First-principles data

1. tetragonal AgTlS (P4/nmm, tetragonal): M06-2X median optical transition energy 7.104 eV
2. Mg4NiPdAl2 (P-6m2), 1 + 1 superlattice: r²SCAN mean density of states in a window of roughly ±0.4 eV centred on EF 0.327 states/eV per atom
3. tetragonal Ir2VTa (P4/mmm, tetragonal), 2 + 2 superlattice: PET-OMat-S (machine-learned potential) ΔEf -0.5 eV atom⁻¹
4. orthorhombic AgPtIr2W2Mo2 (Pmm2, orthorhombic), 1 + 1 superlattice: SG4 mean density of states in a window of roughly ±0.4 eV centred on EF 0.562 states/eV per atom